Simulation summary

Calculations on the band of the C-C stretch of CH bonded to two C and Ru (the highest in wavenumber of 5 such; 2 modes per cell) at the reacting site after the step RuCp2 → Ru(C5H5)* + C5H5* on pristine Ru(0001) slab (1.0 nm² supercell) with rev-vdW-DF2 (remark: the product may have lower forms) yield a mean length of the bonds involved in the stretch of 1.431 angstrom. With rev-vdW-DF2//r2SCAN+rVV10, we obtain for the etch step (*Si)2(*SiH)SiH + F2(g) → (*Si)(*SiH)SiHF + *SiF (F2 breaking the Si-Si back bond; doped with As; As in place of a subsurface Si, two bonds from the site) on Si(100)-(2×1), with one H on each dimer atom (1.18 nm² cell) (remark: not checked against measurements; a state is metallic, and so sensitive to the k-mesh; for very heavy doping, and the dopant's effect is uncertain by about 0.1 eV) a product energy minus the sum of the isolated reactant energies of -6.47 eV. Calculations on interstitial H near the interface of HfSiO4 on Si(001) (0.6 Å into the Si from interface 1, the upper (001) face of Si against HfSiO4, bonded to 1 O at charge +1, bonded to 2 Hf at charge -1) with HSE06 (remark: one site in one model; shallow levels aren't counted; its depth differs with its charge) yield a charge state stable for all Fermi levels in the Si band gap of 1 e. Calculations on one impact of a neutral 25 eV Ar atom on bare (-111)-oriented monoclinic HfO2 surface (incident 75° off normal, on a line 1.67 Å from Hf 0.9 Å below the top and 1.94 Å from O 0.4 Å below the top, slab at 0 K, depth measured down from the highest host atom, negative above it) with r2SCAN molecular dynamics (remark: one trajectory, not a mean) yield a depth coordinate of the projectile at time 170.4 fs of -3.45 angstrom. Calculations on an In atom (bonded to 5 O; 3.78 Å from the defect) at an O vacancy holding one H (charge -1; as H on metal; the missing O was bonded to 4 Zn; nearest metals Zn at 1.8 Å, Zn at 1.9 Å, Zn at 2.1 Å, Zn at 2.1 Å and Ga at 3.5 Å) in amorphous InGaZnO_x (In/Ga/Zn molar ratio 5/1/6) with HSE06 on r2SCAN geometries (remark: such values missed their lab check, which had only other elements; a learned potential made the glass; it may ionize in a larger cell; metals trap two of the electrons, and in HSE06 such forms are almost never as stable as charge +1) yield a ¹¹⁵In quadrupolar coupling constant C_Q of -249 MHz. Calculations on an ordered monolayer of the thiol C11H24OS (R-SH → RS* + H*, R = 11-hydroxyundecyl, H* on a surface anion) on unfunctionalized AlN(10-10) with rev-vdW-DF2 (remark: this kind of calculation missed its lab check) yield a coverage Γ of lowest E per molecule (tested at 2.59, 3.24 and 4.32) of 2.59 molecules/nm². Calculations on the reaction N-H* + Sb(NMe2)3 → N-Sb(NMe2)2* + HNMe2 (first ligand exchange) on β-Si3N4(0001) with mixed NH2 (6.0 per nm²) and NH (6.0 per nm²) termination (surface cell area 1.50 nm²) with RPBE//r2SCAN+rVV10 (remark: r2SCAN+rVV10 missed its lab check on barriers) yield an activation energy with respect to the adsorbed reactant of 1.00 eV, a TS energy vs. separated reactants of 1.58 eV and a reverse activation barrier measured from the adsorbed final state of 0.23 eV. Calculations on RhF6 adsorbed on the (110) face of RhAl terminated by both aluminum and rhodium and already bearing 15.8 rhodium adatoms per square nanometer (1.01 nm² surface supercell) with rev-vdW-DF2 (remark: the surface itself rearranges; the program warned about an electronic state) yield a d_min(F–Rh), adsorbate F to surface Rh of 2.04 angstrom and a r_max(Rh–F), adsorbate-internal bonds of 2.05 angstrom. With r2SCAN+rVV10//rev-vdW-DF2, we obtain for CH3CH2I* → CH3CHI* + H* on EtCp-precovered Mo(110) (2.3 EtCp/nm²) (1.75 nm² surface supercell) (remark: the same calculation in rev-vdW-DF2 missed its lab check on clean surfaces' barriers; any barrier to entering the layer is left out; a reactant or product has no intact minimum; further bonds break past the saddle) an E_TS − E(gas-phase reactant) of 0.13 eV. Calculations on B_{Mg} in ordered Mg0.75Cd0.25Te in P-43m (alloy with an ordered atomic arrangement) with r2SCAN+rVV10 yield a number of unpaired electrons per defect of charge +1 of 0.0, a number of unpaired electrons per defect of charge 0 of 1 and a number of unpaired electrons per defect of charge -1 of 0.0. Calculations on thermal ALD of Ti5Si3 on Si/Ti-terminated Ti5Si3(0001) from Ti(CH3)2Cp2, then SiH2Cl2 (doses: 10 Pa for 2 s then 100 Pa for 10 s, with 5 s purges) with a mean-field microkinetic model on optB88-vdW//rev-vdW-DF2 (worse than guessing on published processes) (remark: this model missed its lab check; the model has no sink for the precursor's carbon, so any that stays limits growth; some by-products' volatility is assumed; etching; that may be false, as this functional puts deposition too far uphill; the amount may depend on the film's assumed reach) yield a net Si GPC at 300 °C of -5.6 atoms/nm², a net Ti GPC at 300 °C of -9.4 atoms/nm², a net Si GPC at 400 °C of -5.6 atoms/nm² and a net Ti GPC at 400 °C of -9.4 atoms/nm². With r2SCAN on HSE06 geometries, we obtain for the Y_{Al}-Ga_{Al} complex in corundum (alumina) (charge -1, spin 1/2, about C1 symmetry, nucleus: Ga with 4 O at 1.88 to 2.23 Å, part of the defect and with the most spin) (remark: this charge is never the stable one; the sign means little, as η is near 1) a ⁶⁹Ga quadrupole coupling constant of 28.7 MHz. With HSE06, we obtain for the K_{i}-Ge_{Si} complex in α-quartz silica (charge 0, spin 1/2, about C1 symmetry, nucleus: K with 8 O at 2.43 to 2.88 Å, part of the defect, 3.09 Å from the atom with the most spin) (remark: this charge is never the stable one; the isotropic part lacks core polarization) a potassium-39 hyperfine principal value, smallest by magnitude of 0.77 MHz, a ³⁹K A_yy (principal hyperfine value intermediate in magnitude) of 0.78 MHz and a ³⁹K hyperfine coupling, principal component largest in absolute value of 1.04 MHz. Calculations on a parallel heterobilayer of CdCl2 on HfSe2 in the AbC CaB stacking (registry given bottom first, anions in caps, strained to a shared lattice constant a) with r2SCAN+rVV10 (remark: not checked against measurements) yield an energy difference ΔE from the AbC AbC configuration of 64.47 meV per unit cell, an interlayer spacing d (between the facing atomic planes) of 3.717 angstrom and an electrostatic potential difference (vacuum above minus vacuum below) of 63.8 mV. Calculations on the etch step (*Ge)2(*GeH)Ge• + F2(g) → (*Ge)2(*GeH)GeF + F(g) (the dangling bond taking F from F2) on germanium (100) surface in the 2×1 reconstruction with one hydrogen atom at each end of every dimer (1.28 nm² supercell) with HSE06-D3(BJ)//r2SCAN+rVV10 (remark: not checked against measurements; other bonds change too) yield a net energy change from isolated reactants to isolated products of -3.23 eV, a relative energy of the adsorbed product state (separated reactants = 0) of -6.39 eV and an energy required to desorb the volatile reaction product of 3.15 eV. With PBEsol on r2SCAN geometries, we obtain for W on Nb's site in NbAl3 in I4/mmm (remark: not checked against measurements) a solution energy of W relative to bulk W and bulk Nb of 1.06 eV. With r2SCAN with semicore states, we obtain for an O atom (bonded to 3 In and 1 Zn at 1.95 to 2.22 Å) in amorphous In-Ga-Zn oxide (In:Ga:Zn = 3:2:1) (defect-free, quenched sample 8) (remark: such values missed their lab check; a learned potential made the glass) a ¹⁷O QCC (C_Q) of 2.12 MHz. Calculations on diffusion of the interstitial C along the coincidence interface of tetragonal WSi2(110) with Si-terminated 3C-SiC(111) (4:9 surface unit cells, twist angle 0.2°, in-plane strain in SiC of -1.7% and -2.5%) with RPBE (remark: the same calculation in r2SCAN missed its lab check; an idealized interface) yield a point-defect segregation energy from bulk WSi2 (negative if exothermic) of -3.93 eV. Calculations on the band of the C-H stretch of CH3 bonded to two Rh (the higher in wavenumber of 2 such; one mode per cell) at the reacting site before the step Me* + H* → CH4 (earlier: CH4 dissociates at a bond to H) on bare Rh(111) (1.0 nm² cell) with r2SCAN+rVV10 (remark: such values missed their lab check in r2SCAN+rVV10) yield a harmonic frequency of 2996 cm^-1, an anharmonicity-corrected wavenumber (Morse model) of 2861 cm^-1 and a harmonic frequency of the deuterated isotopologue (D replacing H) of 2170 cm^-1. With rev-vdW-DF2, we obtain for the reaction NiCp(NO)* → Ni(cyclo[CCHCHCHCH])(NO)* + H* on Al/Ni-terminated NiAl(110) precovered with 2.1 CH3CH(CH2)CH3 per nm² (0.94 nm² cell) (remark: this method missed its lab check on clean surfaces' barriers) an intrinsic activation energy of the surface step, from the adsorbed reactant of 1.71 eV, an E_TS − E(gas-phase reactant) of -0.60 eV and a ΔΔE_TS (covered − clean, each vs. gas phase) of -0.04 eV. Calculations on an In atom (bonded to 6 O at 2.10 to 2.25 Å) in amorphous In-Ga oxide (In:Ga = 1:2) (defect-free, quenched sample 8) with LAK on r2SCAN geometries (remark: such values missed their lab check, which had only other elements; a learned potential made the glass) yield a ¹¹⁵In quadrupolar coupling constant C_Q of 166 MHz. Calculations on [TaOF2(OH)2(H2O)]− in water (octahedral, spin multiplicity 1) with B3LYP-D4/C-PCM with 12 explicit outer waters yield a mean bond length ⟨Ta–F⟩ of 1.994 angstrom, an average Ta–O(oxo) bond length of 1.792 angstrom, an average Ta–O(hydroxide) bond length of 1.990 angstrom, a mean Ta–O(water) bond distance of 2.321 angstrom, a number of H-bonds donated to outer-shell waters of 4 and a number of H-bonds accepted from outer-shell waters of 6. With r2SCAN+rVV10, we obtain for a free-standing (0001) film of 6 cation layers cut from wurtzite (P63mc) ZnO (2×2 cell, with 2 × (OH⁻ added on the positive face and H⁺ added on the negative face) per 36 Å² cell) (remark: not checked against measurements) a polar displacement in the middle of the film as a fraction of the bulk value, along the bulk displacement direction of 103 %, a modulus of the in-plane polar displacement u_IP (cations relative to anions, slab centre) of 0.002 angstrom and a mid-film polar displacement δ_z (cations relative to anions, z toward the positive face) of 0.641 angstrom. With LAK on r2SCAN geometries, we obtain for a Ga atom (bonded to 4 O and 1 H; to 4 O without the defect; 1.86 Å from the defect) at interstitial H (charge -1; as H on metal; nearest metals In at 1.9 Å, Ga at 1.9 Å, Zn at 2.6 Å, Ga at 2.8 Å and Zn at 3.1 Å) in amorphous In-Ga-Zn oxide (In:Ga:Zn = 1:4:1) (remark: such values missed their lab check; a learned potential made the glass; usually not the lowest form at this charge; includes a lasting rearrangement of the glass; the sign means little, as η is near 1) a ⁷¹Ga C_Q of -12.6 MHz.